First-principles data

We ran optB88-vdW on Ba2NbTiO6 in P4/mmm, #123 and found that its DOS near EF (about ±0.4 eV) is 0.201 states/eV per atom.